DFT results

With r2SCAN, we obtain for C trapped at a vacancy of Si in RuSi (space group Pm-3m) (C next to 1 Si and 4 Ru) a nearest C–Si separation of 1.81 Å, a nearest C–Ru separation of 2.09 Å and a distance from C to the nearest ideal Si lattice site (vacant) of 1.46 Å.
Calculations on C trapped at a vacancy of Ir in IrSi (iridium monosilicide) (space group Pnma, no. 62) (C next to 3 Si and 1 Ir) with r2SCAN yield a nearest C–Si separation of 1.88 Å, a nearest C–Ir separation of 2.07 Å and a distance from C to the nearest ideal Ir lattice site (vacant) of 1.07 Å.
Calculations on interstitial C at the (011) twin boundary in C54 TiSi2 (3.53 solute atoms per nm², with a the shortest axis and c the longest) with r2SCAN yield a nearest-neighbour C–Si spacing (minimum) of 1.92 Å, a q_Bader(C solute) of -2.68 e and a normal expansion relative to the clean grain boundary of 0.10 Å.
Calculations on interstitial C at the Σ17 (1 -5 5)/(-7 -1 1) asymmetric grain boundary (61.9°) in fluorite CoSi2 (site ranked 97 of 107 from the most stable by a learned potential, 0.99 solute atoms per nm²) with r2SCAN yield a nearest-neighbour C–Si spacing (minimum) of 1.75 Å and a Voronoi cell volume of the C solute of 9.5 Å³.